Computed values

[HSE06 on r2SCAN geometries] a-InGaZnO (In:Ga:Zn = 1:1:4), O atom (neighbours Zn at 1.93 Å (which has 4 O), Zn at 1.95 Å (4 O), Zn at 1.99 Å (4 O), Zn at 2.03 Å (3 O); 2.96 Å from the defect) at an O vacancy (charge 0; the missing O was bonded to 1 In, 1 Ga and 1 Zn; nearest metals In at 1.1 Å, Zn at 1.8 Å, Ga at 2.9 Å, Zn at 3.1 Å and Zn at 3.3 Å) (remark: such values missed their lab check; a learned potential made the glass): C_Q (e²qQ/h) of ¹⁷O = 1.47 MHz, quadrupolar asymmetry = 0.34
[LAK on r2SCAN geometries] amorphous In-Zn oxide (In:Zn = 1:1), O atom (neighbours Zn at 2.05 Å (which has 4 O), In at 2.13 Å (5 O), In at 2.13 Å (5 O), In at 2.14 Å (6 O); 2.67 Å from the defect) at an O vacancy (charge 0; the missing O was bonded to 3 In and 1 Zn; nearest metals Zn at 1.9 Å, In at 2.1 Å, In at 2.2 Å, In at 2.7 Å and Zn at 3.3 Å) (remark: such values missed their lab check; a learned potential made the glass; the structure isn't a minimum in HSE06; it may ionize in a larger cell): C_Q (e²qQ/h) of ¹⁷O = -3.21 MHz, quadrupolar asymmetry = 0.61